DFT results

We ran HSE06 on Ti2RhCuAl2 [P-6m2, no. 187] and found that its heat of formation is -0.59 eV per atom.

We ran PBEsol on Ba2Ca2O2SeTe [P3m1, no. 156] and found that its heat of formation is -2.20 eV per atom.

When Sr2PdCu [R3m] is calculated with SCAN+rVV10, the heat of formation is -0.36 eV per atom.

When CaRu2O6 [P-31m, no. 162] is calculated with LDA (remark: doubtful: it includes the strain energy of another functional's geometry), the heat of formation is -1.82 eV per atom.

We ran PET-OMat-S (machine-learned potential) on Sc2ZrN3 [P-3m1, no. 164] and found that its heat of formation is -1.96 eV per atom.

When Sr2ZrTiO6 [C2/m, no. 12] is calculated with PBEsol, the heat of formation is -3.31 eV per atom.

When TaAu [Pmmn] is calculated with r²SCAN, the heat of formation is -0.12 eV per atom.

We ran PET-MAD-S 1.6 (machine-learned potential) on ZnScIrPt [F-43m, no. 216] and found that its heat of formation is -0.86 eV per atom.